First-principles data

Compound  System  Method  Remark  Segregation energy from a substitutional site in bulk Ir (negative if bound) (most stable site) [eV]
germanium at the Σ5 (210)[001] symmetric tilt grain boundary in fcc iridium  one solute per 0.83 nm² of boundary area  RPBE  the same calculation in r2SCAN missed its lab check  -1.15
copper at the coherent interface between Ir(111) and Ru(0001)  0.77 nm² of interface per solute atom, supercell with 1:1 surface cells, rotation angle 0°, in-plane strains in Ru of 0.5% and 0.5%  r2SCAN meta-GGA  not checked against measurements; an idealized interface, with no sites tried inside the Ru  -0.04